Within r2SCAN + SOC, Co2VSn [Fm-3m] is found to have a Co orbital moment for magnetization along the a axis of 0.032 μB and a V orbital moment for magnetization along the a axis of -0.002 μB.
Within r2SCAN+U+rVV10, NaMgMnBr₅ [C2/c] is found to have a size of the Mg NMR quadrupolar coupling CQ of 3.00 MHz, a highest NQR transition frequency for Mg of 0.799 MHz, a manganese electric field gradient (Vzz) of 1.52 ×10²¹ V/m², an asymmetry parameter η of the Mn EFG tensor of 0.45, a size of the Mn NMR quadrupolar coupling CQ of 12.1 MHz and a highest NQR transition frequency for Mn of 3.51 MHz.
NaSrI₃ [P6̄] was studied in r2SCAN+rVV10, where its in-plane (ab) hole effective mass equals 1.6 mₑ and its effective hole mass along the crystallographic c axis equals 3.0 mₑ.
C3H5F5O2S [P21/c] was studied in r2SCAN + SOC, where its bandgap (r2SCAN, SOC included) equals 5.07 eV.
Within r²SCAN, CuIn [Cmcm] is found to have a Cu 3d projected DOS at the Fermi level (states/eV per Cu atom) of 0.079, an In 5s projected DOS at the Fermi level (states/eV per In atom) of 0.11 and an In 5p projected DOS at the Fermi level (states/eV per In atom) of 0.34.
Within r²SCAN, Sc₂Mg₃Fe₂ [Cmmm] is found to have a Sc 3d projected DOS at the Fermi level (states/eV per Sc atom) of 0.49 and a Fe 3d projected DOS at the Fermi level (states/eV per Fe atom) of 0.35.
Within r²SCAN, Zr₆ZnGa₅ [Immm] is found to have a σ_abs/V for a small spherical nanoparticle in water at λ = 400–700 nm of 14 μm²/μm³ and a σ_abs/V for a small spherical nanoparticle in water at λ = 700–1350 nm of 6.1 μm²/μm³.
Hf₅BN₄ [I4/m] was studied in r²SCAN, where its Fermi-level density of states equals 0.23 per eV per atom.